First-principles data

The (312̄) surface plane of AuSbTe (C2/m, No. 12) was studied in r²SCAN+rVV10, where its surface formation energy equals 0.51 J/m2.
Within r2SCAN, the (101̄0) surface plane of Rh₂NiY₃ (P3̄m1, No. 164) (non-spin-polarized) is found to have a surface formation energy of 1.32 J/m2.
The (30-2) surface of Tl5SrTiVS8 (P21) was studied in r²SCAN+rVV10 (remark: perhaps lowered by a distortion), where its surface formation energy equals 0.36 J/m2.
The (110) surface of Ag3SbTe4 (I-42m) was studied in r2SCAN (remark: perhaps lowered by a distortion), where its surface formation energy equals 0.24 J/m2.
Within r2SCAN, the (101) surface plane of chalcopyrite CuBTe₂ is found to have a surface formation energy of 0.48 J/m2.
Within r2SCAN, the (100) surface plane of GaHg₂RbO₄ (P4₂/n, No. 86) (remark: perhaps lowered by a distortion) is found to have a surface formation energy of 0.24 J/m2.
Within r2SCAN, the (202̄3) surface plane of InRh₂Sc (P6₃/mmc, No. 194) is found to have a surface formation energy of 1.40 J/m2.
Within r²SCAN+rVV10, the (211) surface plane of SnCdAsP (I2₁2₁2₁, No. 24) is found to have a surface formation energy of 0.77 J/m2.
Within r²SCAN+rVV10, the (010) surface plane of NbTa₃S₈ (Imm2, No. 44) is found to have a surface formation energy of 0.20 J/m2.
The (001) surface of Sr2PdO3 (Immm) was studied in r²SCAN+rVV10, where its surface formation energy equals 0.89 J/m2.
Within r2SCAN, the (211) surface plane of AlBi₁₂O₂₀ (I23, No. 197) is found to have a surface formation energy of 0.46 J/m2.
The (201) surface plane of Sn₂ZrSe₄ (C2/m, No. 12) was studied in r²SCAN+rVV10, where its surface formation energy equals 0.22 J/m2.
The (101) surface plane of Pd₂MnSc (P4/mmm, No. 123) was studied in r2SCAN, where its surface formation energy equals 1.58 J/m2.
Within r2SCAN, the (102) surface of Fe2IrAg4Au5 (P4/mmm) is found to have a surface formation energy of 1.38 J/m2.
Within r2SCAN, the (101) surface plane of Pt₄PdS₅ (Cccm, No. 66) is found to have a surface formation energy of 1.08 J/m2.
Within r²SCAN+rVV10, the (01-18) surface of NaCuS (R3m) (remark: may be polar) is found to have a surface formation energy of 0.41 J/m2.
Within r2SCAN, the (011̄3) surface plane of ScCuTe₂ (P3m1, No. 156) is found to have a surface formation energy of 0.28 J/m2.
The (311̄) surface plane of Pb₃Ba₂O₈ (C2/m, No. 12) was studied in r2SCAN, where its surface formation energy equals 0.61 J/m2.
Within r2SCAN, the (011̄3) surface plane of HfScPS₂ (P3m1, No. 156) is found to have a surface formation energy of 0.59 J/m2.
The (001) surface plane of AlMnCaF₇ (P2/m, No. 10) was studied in r²SCAN+U, where its surface formation energy equals 0.55 J/m2.
Within r2SCAN, the (011̄2) surface plane of MgSr₂TeO₆ (R3̄, No. 148) is found to have a surface formation energy of 1.41 J/m2.
The (110) surface plane of TiAlYBaO₆ (Cm, No. 8) was studied in r2SCAN, where its surface formation energy equals 1.20 J/m2.
The (110) surface plane of NiGeO₃ (Pbca, No. 61) was studied in r²SCAN+U, where its surface formation energy equals 1.21 J/m2.
The (114) surface plane of tetrafluorogermane (I4/mmm, No. 139) was studied in r²SCAN+rVV10, where its surface formation energy equals 0.34 J/m2.
Within r²SCAN+U, the (100) surface plane of TiPtO₄ (Cmmm, No. 65) is found to have a surface formation energy of 1.28 J/m2.
Within r²SCAN+rVV10, the (130) surface of Cu2Mg2Hg3CdGa2Te10 (C2) (remark: perhaps lowered by a distortion) is found to have a surface formation energy of 0.52 J/m2.
The (101̄0) surface plane of Mo₃Ca₂O₈ (P6₃mc, No. 186) was studied in r2SCAN, where its surface formation energy equals 1.61 J/m2.
The (110) surface plane of Mo₂LiNaO₂Br₂F₈ (P1̄, No. 2) was studied in r²SCAN+rVV10, where its surface formation energy equals 0.20 J/m2.
The (021) surface of SmAcBe2O5 (C2) was studied in r2SCAN, where its surface formation energy equals 1.23 J/m2.
Within r²SCAN+rVV10, the (10-14) surface of MoSe2 (P-6m2) (remark: may be polar) is found to have a surface formation energy of 1.18 J/m2.
Within PBEsol, the (110) surface plane of AgMg₃ (Pm3̄m, No. 221) is found to have a surface formation energy of 0.83 J/m2.
The (101̄7) surface plane of NbAg₂SbO₆ (R3̄, No. 148) was studied in r2SCAN, where its surface formation energy equals 1.07 J/m2.